Calculated properties

(CH₃)₃CNH₂(ads) → CH₃C(CH₂)(CH₃)NH₂(ads) + H(ads) on Ru(0001) at a PF₃ precoverage of 2.9 nm⁻², simulation cell of 1.02 nm² in the surface plane by harmonic transition-state theory on RPBE//rev-vdW-DF2 (remark: any barrier to entering the layer is left out; may be too fast, as any rise to the separated fragments isn't counted) → log10 of the reaction probability per collision from the gas (300 °C, if the layer doesn't block it) -11.5